MgLa2Zn4Si3 (C222), Li substituting for Zn (site 1 of 3), 1 in 12 by PET-OMAD-S (machine-learned potential) -> substitutional energy -0.48 eV
monoclinic Y6AsSe5(010) slab (C2/m, #12), 12.1 Å film by GAM -> density of electronic states g(E) within roughly 0.2 eV on either side of the Fermi level 0.519 states/eV per atom
orthorhombic TiNiP (Pnma, #62) by DFT (PBEsol) -> formation energy per atom -1.18 eV/atom
trigonal Hf3ZrS5Se3 (P3m1, #156) by DD-RSH-CAM -> calculated largest gap near E_F 0.862 eV, calculated electronic gap between occupied and empty levels 0.862 eV